Calculated properties

| compound | symmetry | case | method | remark | result |
|---|---|---|---|---|---|
| gallium mononitride (GaN) | - | palladium dopant on a gallium site (Pd<sub>Ga</sub>), charge 0, spin 3/2, about C3v symmetry, nucleus: N with 3 Ga at 1.93 to 1.94 Å and 1 Pd at 2.09 Å, 2.09 Å from the atom with the most spin, mean of 4 alike | r2SCAN on HSE06 geometries | in a test radical the isotropic part was over 25% off the all-electron value | ¹⁴N isotropic hyperfine coupling constant 13.8 MHz; axial part b of the ¹⁴N hyperfine interaction (A∥ = a<sub>iso</sub> + 2b) 4.16 MHz |
| amorphous indium-zinc oxide (1:3 In:Zn) | - | Zn atom (bonded to 4 O; 2.70 Å from the defect) at interstitial H (charge -1; as a hydroxyl; nearest metals Zn at 2.3 Å, Zn at 2.5 Å, Zn at 2.7 Å, In at 2.7 Å and In at 2.7 Å) | DFT (r2SCAN) | such values missed their lab check; a learned potential made the glass; it may ionize in a larger cell; metals trap two of the electrons, and in HSE06 such forms are almost never as stable as charge +1 | ⁶⁷Zn quadrupolar coupling constant C_Q 23.6 MHz; asymmetry parameter of the nuclear quadrupole interaction 0.71 |
| gas-phase ion-pair formation e⁻ + Cr(CO)4(NMe3) → Cr(CO)4⁻ + NMe3⁺ + e⁻ | - | - | B2GP-PLYP-D3(BJ)//ωB97X-D3(BJ) | not checked against measurements; spin-contaminated | 0 K thermochemical threshold energy 7.82 eV |
| O adsorbed on clean Pd(111), coverage 3.8 nm⁻² | - | surface area of 0.79 nm² per cell | r2SCAN+rVV10 | its electronic state is in doubt; r2SCAN+rVV10's magnetism here may be an artefact; this method missed its lab check on level shifts | work function Φ 5.83 eV; Δφ vs. the unmodified surface 0.58 eV |
| Ni(dmap)2 adsorbed on Ni/Si-terminated NiSi(111) precovered with 3.9 I per nm² | - | 1.54 nm² cell, dmap: 1-dimethylamino-2-propoxide | rev-vdW-DF2 | - | total net Bader charge summed over the adsorbate atoms -1.56 e; change in work function due to adsorption -0.87 eV; highest harmonic wavenumber of the adsorbate 3065 cm⁻¹ |
| gaseous GaCl2(NSi2H6) | - | name: dichloro(disilylamido)gallium | binary-encounter-Bethe (BEB) theory on G0W0 levels//ωB97X-D3(BJ) | this method missed its lab check | maximum of the total ionization cross section σ<sub>ion</sub>(E) for electron collisions 19.4 Å² |
| monoclinic hafnium(IV) oxide | P2<sub>1</sub>/c | zirconium–strontium defect pair (Zr<sub>Hf</sub>–Sr<sub>Hf</sub>), charge -2, atom: O with 1 Zr at 1.94 Å, 1 Hf at 2.04 Å and 1 Sr at 2.29 Å, 1.9 Å from the defect | PBEsol ΔSCF on r2SCAN geometries | such values missed their lab check | O 1s core-level shift relative to the same site in the perfect crystal -0.97 eV; O 1s core-level binding energy shift relative to the average over O sites in the perfect crystal -1.21 eV |
| solid Fe(C14H15)(C5Me5) (C14H15 has SMILES Cc1c2c(c(C)[c-]3cccc13)CCC2) | - | molecular crystal, space group P-1, Z = 2 in the primitive cell | rev-vdW-DF2 | - | D<sub>calc</sub> 1.352 g/cm³; lowest Γ-point optical phonon wavenumber 27 cm⁻¹ |
| reaction Mo(CH<sub>3</sub>)Cl<sub>3</sub>* + H* → MoCl<sub>3</sub>* + CH<sub>4</sub>* on the Mo(111) surface | - | - | r2SCAN+rVV10//rev-vdW-DF2 | this method puts whole depositions too far uphill | ΔE<sub>r</sub> (each adsorbed species calculated separately) -0.07 eV |
| hafnium(III) nitride (HfN) | Fm-3m | beryllium diffusion by exchange with a vacancy, on the N sublattice, in a pair with one N vacancy | DFT (r2SCAN) | - | Q<sub>B</sub>(Be, TS) from Bader charge analysis 0.24 e; Be magnetic moment at the saddle point 0 Bohr magnetons; V<sub>rel</sub> (saddle point) 10.2 Å³; closest Be-Hf contact in the saddle-point configuration 2.09 Å |
| the reaction acac* + CH3OH* → Hacac* + CH3O* on Rh(100) | - | Hacac: acetylacetone (enol), acac: acetylacetonate | harmonic transition-state theory on r2SCAN+rVV10//rev-vdW-DF2 | the same calculation in rev-vdW-DF2 missed its lab check on barriers; close to its periodic image, so may depend on the cell's size | log10 of the site-normalized backward rate constant in s⁻¹ at unit coverages, 300 °C 9.1 |
| AlN(0001) with 3/4 ML of F (1 ML = one per top-layer Al atom) | - | surface Al atom (bonded to 3 N; 1.9 Å below the adsorbate-free surface's top heavy atom) beside intact adsorbed ZnEt2, 1.00 nm⁻² coverage | r2SCAN ΔSCF on r2SCAN+rVV10 geometries | its lab check passed, but had no case like this; the slab has an unscreened polarization field; the slab's own field lowers the top's lines by roughly 0.55 eV against the substrate's; its calibration, in a metal, may not carry over; at best metastable, as a reacted form is lower; a bond of the surface opens | Al 2p3/2 BE (vs. E<sub>vac</sub> of the adsorbate-free surface, one-point calibration to experiment) 80.75 eV |
| rhombohedral dibismuth triselenide | - | nitrogen in an interstitial position (N<sub>i</sub>) | DD-RSH-CAM | - | nearest-neighbor N-Se distance (charge state +3) 1.66 Å; nearest-neighbor N-Se distance (charge state +2) 1.72 Å; nearest-neighbor N-Se distance (charge state -1) 1.86 Å |
| the reaction Al(CH3)* + H* → Al* + CH4* on Al-terminated Ni2Al3(10-11) | - | - | RPBE//rev-vdW-DF2 | - | ΔE‡ from the separately adsorbed reactants 1.82 eV |
| the first intermediate in the aqueous cleavage of the Si-Si bond of Si(OH)-Si at a corner of a ten-atom cage cut from silicon and capped with H, as on a (111) face (a cluster model of silicon) by water (helped by H3PO4) | - | 3 further explicit waters, etchant at 1 mol/L, associative path; at this point: adduct | B3LYP-D4/C-PCM | - | distance between the central Si and the leaving Si 2.892 Å |
| aqueous cleavage of the Si-O bond of SiF-O at a bridgehead of the cage Si(OSiH2O)3SiH (a cluster model of SiO2) by HF with H3O⁺ | - | associative mechanism, 3 additional explicit waters, preformed etchant complex at 1 mol/L | ωB97M-V/SMD//B3LYP-D4 | this method missed its lab check | electronic energy of the post-reaction complex with respect to the separated reactants -55.8 kJ mol⁻¹ |
| amorphous In-Zn oxide (In:Zn = 1:5) | - | O atom (bonded to 4 Zn; 2.84 Å from the defect) at an O vacancy holding one H (charge +1; as H on metal; the missing O was bonded to 4 Zn; nearest metals Zn at 1.9 Å, Zn at 2.0 Å, Zn at 2.0 Å, Zn at 2.6 Å and In at 3.0 Å) | DFT (r2SCAN) | not checked against measurements; a learned potential made the glass; without the cell's charged background, about 0.2 eV higher per unit of positive charge; with the core hole its sign may differ | O 1s XPS binding energy shift (initial-state approximation) referenced to the mean of all O sites in the defect-free film -0.09 eV; initial-state O 1s core-level shift (CLS) from the same atom's binding energy in the pristine structure 0.26 eV |
| amorphous indium gallium zinc oxide with an atomic ratio of In:Ga:Zn = 2:3:1 | - | Zn atom (bonded to 4 O; 2.32 Å from the defect) at an O vacancy (charge +2; the missing O was bonded to 1 In, 1 Ga and 1 Zn; nearest metals Zn at 2.3 Å, In at 2.4 Å, Ga at 2.6 Å, In at 3.0 Å and In at 3.2 Å) | DFT (r2SCAN) | such values missed their lab check; a learned potential made the glass; includes a lasting rearrangement of the glass; the sign means little, as η is near 1 | ⁶⁷Zn quadrupolar coupling constant C_Q 14.9 MHz; asymmetry parameter of the nuclear quadrupole interaction 1 |
| [Sn(C<sub>2</sub>H<sub>3</sub>O<sub>2</sub>)(OH)<sub>3</sub>(H<sub>2</sub>O)<sub>2</sub>] = [Sn(C<sub>2</sub>H<sub>3</sub>O<sub>2</sub>)(OH)<sub>4</sub>(H<sub>2</sub>O)]⁻ + H⁺ in aqueous solution | - | ligand, in any protonation state: acetate | ωB97M-V/SMD//B3LYP-D4 with 12 explicit outer waters | this method missed its lab check; the method's mean absolute error on like measurements is 1.6 log units | acid ionization constant (pK_a) at 25 °C 4.7; standard Gibbs free energy change for the reaction at 25 °C 26.6 kJ mol⁻¹ |
| amorphous SiO<sub>2</sub> with 4.1 OH/nm² | - | band of the Hf-N stretch of N bonded to two C and Hf (mixed with the rock of CH3 bonded to C; the higher in wavenumber of 2 such; one mode per cell) at the reacting site before the step O-H* + O-Hf(NEtMe)3* → (O)2Hf(NEtMe)2* + HNEtMe (earlier: Hf(NEtMe)4 binds at O-H and loses NEtMe as HNEtMe), in-plane cell area of 1.5 nm² | DFT (PBEsol) | one small patch, and a learned potential made the glass | d<sub>avg</sub> of the bonds involved in the stretching mode 2.005 Å |
| gaseous MoCpBr(CO)2 | - | - | ωB97X-D3(BJ) | - | total dipole moment 5.05 D |
| clean monoclinic ZrO<sub>2</sub>(-111) slab | - | N atom (bonded to 2 C and Ta, and to Zr of the surface; one of 2 alike) of intact adsorbed Ta(NMe2)5, 0.75 nm⁻² coverage | r2SCAN ΔSCF on r2SCAN+rVV10 geometries | its lab check passed, but had no case like this; partly dissociated, with a bond stretched by over 18% | N 1s BE (vs. E<sub>vac</sub> of the adsorbate-free surface, one-point calibration to experiment) 402.64 eV |
| the gas-phase reaction Ta(NtBu)(NMe2)3 + NH3 → Ta(NtBu)(NH2)(NMe2)2 + HNMe2 | - | - | ωB97M(2)//PBE0-D3(BJ) | not checked against measurements | ΔH<sub>rxn</sub> at 298 K 12.9 kJ mol⁻¹ |
| trisilylamine adsorbed on hydroxylated bixbyite In2O3(111), with 3.4 bridging OH per nm² | - | coverage 0.56 per nm², intact | RPBE-D3//r2SCAN+rVV10 | not checked against measurements; at best metastable, as a reacted form is lower in r2SCAN+rVV10; a bond of the surface opens | adsorbate binding energy E<sub>b</sub> (more negative = stronger binding) -0.62 eV |
| indium gallium zinc oxide (InGaZnO<sub>4</sub>) | P2/m | vacancy–nitrogen defect pair (V<sub>Zn</sub>–N<sub>O</sub>), ordered-cation model, O site with local environment Ga×2, Zn×2, mean 1.99 Å, N↑ − N↓ equivalent to 2 μB at q = +1 and 1 μB at q = 0 | DD-r2SCAN + one-dimensional multiphonon theory with HSE06 coupling | one charge is never the lowest (negative U); from an extrapolated curve; such values missed their lab check badly, and real capture can be far faster | direct NMP hole capture cross section, 300 K, charge state 0 8.4e-22 cm² |
| (2×2)-O/Ru(0001) (0.25 ML, hcp hollow) | - | C atom (bonded to 3 H and C; one of 2 alike) of intact adsorbed Hf(MeCp)2Me(OMe), 0.57 nm⁻² coverage | r2SCAN ΔSCF on r2SCAN+rVV10 geometries | its lab check passed, but had no case like this; at best metastable, as a reacted form is lower | C 1s BE (vs. E<sub>F</sub>, one-point calibration to experiment) 284.49 eV |
| amorphous indium-gallium oxide (1:1 In:Ga) | - | O atom (bonded to 3 Ga; 2.11 Å from the defect) at interstitial H (charge +1; as a hydroxyl; nearest metals Ga at 2.5 Å, In at 2.6 Å, In at 2.9 Å, Ga at 3.1 Å and Ga at 3.2 Å) | HSE06 on r2SCAN geometries | such values missed their lab check; a learned potential made the glass; the sign means little, as η is near 1 | C_Q (e²qQ/h) of ¹⁷O 3.77 MHz |
| clean (111) surface of iridium | - | band of the skeletal bend at CH bonded to two C and Ir (mixed with the C-C stretch of CH3 bonded to C; the lower in wavenumber of 2 such; one mode per cell) at the reacting site after the step Pt(MeCp)Me3 → Pt(MeCp)Me2* + Me*, in-plane cell area of 1.0 nm² | DFT (PBEsol) | not checked against measurements; other bonds also changed, which the equation doesn't show; the product may have lower forms | infrared band strength per cell for out-of-plane polarisation 0.0 km/mol |
| luzonite AlGa<sub>3</sub>As<sub>4</sub> | - | fluorine dopant on an arsenic site (F<sub>As</sub>), ordered alloy, chemical potentials referenced to the elemental phases | rev-vdW-DF2 with HSE06 band edges | not checked against measurements | formation energy with the Fermi level at midgap -1.63 eV; most stable charge state with the Fermi level at midgap 0.00 e |
| SiH<sub>2</sub>I–I bond-breaking step SiH<sub>2</sub>I<sub>2</sub>* → SiH<sub>2</sub>I* + I* on Si-terminated NbSi<sub>2</sub>(10-12) with 7.8 CH<sub>3</sub> nm⁻² preadsorbed | - | in-plane cell area 1.53 nm² | harmonic transition-state theory on rev-vdW-DF2 | this method missed its lab check on clean surfaces' barriers; the surface itself rearranges; an adsorbed state may be short-lived; it may split as it lands; the saddle has no imaginary mode on a rigid slab; the layer rearranges into a higher form than its reference, and a lower one may exist; may include a further rebuilding of the surface; an earlier saddle may be higher | log₁₀ of the forward rate constant k<sub>f</sub> (s⁻¹) at 200 °C 2.5; log₁₀ of the forward rate constant k<sub>f</sub> (s⁻¹) at 300 °C 4.1; log₁₀ of the forward rate constant k<sub>f</sub> (s⁻¹) at 400 °C 5.2 |
| a single Ag adatom at a close-packed step of Ta(110) | - | - | DFT (PBEsol) | - | d(Ta)_min at the bottom of the step 2.69 Å; adatom Bader charge at the step's foot -0.52 e; size of the Hirshfeld local spin moment at the step foot 0.00 Bohr magnetons |
| galena (PbS) | Fm-3m | Si on Pb's site | r2SCAN+rVV10 | - | Q<sub>Bader</sub>(Si), q = +2 2.67 e |